Calculated properties

FeCoB in No. 46, +0.8% biaxial strain in the (001) plane
functional: DFT (PBEsol)
distance from B to its farthest first-shell neighbor: 2.148 Å
ε_⊥ (normal to the (001) plane): -0.660 %

AlB3N4 in No. 25, at 1 GPa
functional: PBE+D3(BJ)
distance from B to its farthest first-shell neighbor: 1.577 Å
volume strain ε_V: -3.103 %